First-principles data

crystal, space group, method, remark, enthalpy of formation [eV/atom]
Cs3AgBr2, I4/mmm, MACE-MPA-0 (machine-learned potential), -, -1.25
Sc2HfN, Immm, PET-OMAD-S (machine-learned potential), -, -1.03
LiNbSe3, R3c, LAK, doubtful: it includes the strain energy of another functional's geometry, -0.86
InAl2PAs2, Cm, PBEsol, -, -0.38